DFT results

With r2SCAN meta-GGA, we obtain for a neutral Rh-on-Au antisite (4-fold site) in Ca2RhAu3Ga4 [P-4m2] (30-atom cell) a mean radial shift ⟨Δr⟩ of the defect's first neighbours (negative if inward) of -0.118 Å and a largest displacement of a host atom of 0.118 Å. With r2SCAN meta-GGA, we obtain for the neutral point defect Ir_Ti (site 2 of 2) in AlZnCo2Ir2Ti2 [P-4m2] (simulation box of 32 atoms) a mean radial shift ⟨Δr⟩ of the defect's first neighbours (negative if inward) of -0.015 Å and a largest displacement of a host atom of 0.027 Å. Calculations on the neutral point defect Va_Nb (site 1 of 2) in Nb3CN2 [R32] (simulation box of 48 atoms) with r2SCAN meta-GGA yield a mean radial shift ⟨Δr⟩ of the defect's first neighbours (negative if inward) of 0.070 Å and a largest displacement of a host atom of 0.109 Å. Calculations on the neutral point defect Va_Ru in Fe2RuZr3 [P4/mmm] (simulation box of 24 atoms) with GGA-PBEsol yield a mean radial shift ⟨Δr⟩ of the defect's first neighbours (negative if inward) of -0.033 Å and a largest displacement of a host atom of 0.058 Å. Calculations on the neutral point defect Hg_Ti in HgTi2Br4 [C2/m] (simulation box of 28 atoms) with GGA-PBEsol yield a mean radial shift ⟨Δr⟩ of the defect's first neighbours (negative if inward) of 0.210 Å and a largest displacement of a host atom of 0.644 Å. Calculations on the neutral point defect Va_Hf in Zn9Hf2La [R-3m] (simulation box of 36 atoms) with r2SCAN meta-GGA yield a mean radial shift ⟨Δr⟩ of the defect's first neighbours (negative if inward) of 0.017 Å and a largest displacement of a host atom of 0.117 Å. Calculations on a neutral Ti-on-Mg antisite in Mg2TiIn3S8 [R-3m] (28-atom cell) with r2SCAN meta-GGA yield a mean radial shift ⟨Δr⟩ of the defect's first neighbours (negative if inward) of -0.034 Å and a largest displacement of a host atom of 0.061 Å. With r2SCAN meta-GGA, we obtain for the neutral point defect Va_Au (site 1 of 3) in Au6La [C2/c] (simulation box of 28 atoms) a mean radial shift ⟨Δr⟩ of the defect's first neighbours (negative if inward) of -0.108 Å and a largest displacement of a host atom of 0.276 Å. Calculations on a neutral Ni vacancy (site 2 of 2) in Ni2PbPtO6 [R3] (40-atom cell) with GGA-PBEsol yield a mean radial shift ⟨Δr⟩ of the defect's first neighbours (negative if inward) of 0.146 Å and a largest displacement of a host atom of 0.229 Å. Calculations on the neutral point defect S_Se in In5AgS4Se4 [P-42m] (simulation box of 28 atoms) with r2SCAN meta-GGA yield a mean radial shift ⟨Δr⟩ of the defect's first neighbours (negative if inward) of -0.043 Å and a largest displacement of a host atom of 0.080 Å. With r2SCAN meta-GGA, we obtain for the neutral point defect Va_Si (next to 2 Ge and 2 Si) in Si3Ge2Sn [I-4m2] (simulation box of 30 atoms) (remark: doubtful: a label or description may not fit the structure that was computed) a mean radial shift ⟨Δr⟩ of the defect's first neighbours (negative if inward) of -0.578 Å. Calculations on the neutral point defect Al_B in AlGa2BAs4 [Cm] (simulation box of 48 atoms) with r2SCAN meta-GGA yield a mean radial shift ⟨Δr⟩ of the defect's first neighbours (negative if inward) of 0.265 Å and a largest displacement of a host atom of 0.277 Å. Calculations on the neutral point defect Va_Se in SnInNi3Se2 [R-3m] (simulation box of 28 atoms) with r2SCAN meta-GGA yield a mean radial shift ⟨Δr⟩ of the defect's first neighbours (negative if inward) of -0.029 Å and a largest displacement of a host atom of 0.157 Å. With r2SCAN meta-GGA, we obtain for the neutral point defect Va_P (site 4 of 4) in Al2Ga5P4Sb3 [Cm] (simulation box of 42 atoms) a mean radial shift ⟨Δr⟩ of the defect's first neighbours (negative if inward) of -0.441 Å and a largest displacement of a host atom of 1.506 Å. Calculations on a neutral Y vacancy in YScGa2N4 [P2/m] (32-atom cell) with r2SCAN meta-GGA yield a mean radial shift ⟨Δr⟩ of the defect's first neighbours (negative if inward) of 0.028 Å and a largest displacement of a host atom of 0.170 Å. Calculations on the neutral point defect Va_Fe in FeNb4Ta3 [P4/mmm] (simulation box of 32 atoms) with r2SCAN meta-GGA yield a mean radial shift ⟨Δr⟩ of the defect's first neighbours (negative if inward) of -0.043 Å and a largest displacement of a host atom of 0.043 Å. Calculations on the neutral point defect Na_Cd in CdNa2Br4 [Cmmm] (simulation box of 28 atoms) with r2SCAN meta-GGA yield a mean radial shift ⟨Δr⟩ of the defect's first neighbours (negative if inward) of 0.151 Å and a largest displacement of a host atom of 0.171 Å. Calculations on the neutral point defect Va_Br in antimony sulfobromide [C2/m] (simulation box of 36 atoms) with r²SCAN+D3(BJ) yield a mean radial shift ⟨Δr⟩ of the defect's first neighbours (negative if inward) of -0.085 Å and a largest displacement of a host atom of 0.165 Å. Calculations on the neutral point defect Va_Zr in AgZr2Sc2 [I4/mmm] (simulation box of 25 atoms) with r2SCAN meta-GGA yield a mean radial shift ⟨Δr⟩ of the defect's first neighbours (negative if inward) of 0.038 Å and a largest displacement of a host atom of 0.079 Å. With r2SCAN meta-GGA, we obtain for the neutral point defect Va_Ag in AgYMg2 [F-43m] (simulation box of 32 atoms) a mean radial shift ⟨Δr⟩ of the defect's first neighbours (negative if inward) of -0.019 Å and a largest displacement of a host atom of 0.078 Å. With r2SCAN meta-GGA, we obtain for the neutral point defect Va_P in Co4CaP2 [P42/mnm] (simulation box of 28 atoms) a mean radial shift ⟨Δr⟩ of the defect's first neighbours (negative if inward) of -0.051 Å and a largest displacement of a host atom of 0.109 Å. Calculations on the neutral point defect Va_N (next to 1 Hf, 2 Nb and 3 Ti) in Nb2Ti5HfN8 [I4/mmm] (simulation box of 32 atoms) with r2SCAN meta-GGA yield a mean radial shift ⟨Δr⟩ of the defect's first neighbours (negative if inward) of -0.010 Å and a largest displacement of a host atom of 0.069 Å. With r2SCAN meta-GGA, we obtain for the neutral point defect Ni_Al (next to 10 Al and 2 Ni) in nickel trialuminide [Pmmm] (simulation box of 32 atoms) a mean radial shift ⟨Δr⟩ of the defect's first neighbours (negative if inward) of -0.058 Å and a largest displacement of a host atom of 0.105 Å. With r2SCAN meta-GGA, we obtain for the neutral point defect Va_Ti (next to 7 Rh and 1 Ti) in Rh3Ti4 [R-3] (simulation box of 28 atoms) a mean radial shift ⟨Δr⟩ of the defect's first neighbours (negative if inward) of -0.003 Å and a largest displacement of a host atom of 0.117 Å.